Computed values

According to optB88-vdW, alpha-calcium (P = 1 GPa) has an average DOS within approximately ±0.2 eV of the Fermi level of 1.172 states/eV per atom, an average band velocity magnitude at EF of 3.098 10⁵ m/s, a ħω_p (directional average) of 3.401 eV and a bulk resistivity × MFP, directional mean of 12.99 10⁻¹⁶ Ω m².
At the MS2 level, TiNb₂C (P6₃/mmc) shows an average DOS within approximately ±0.2 eV of the Fermi level of 1.093 states/eV per atom.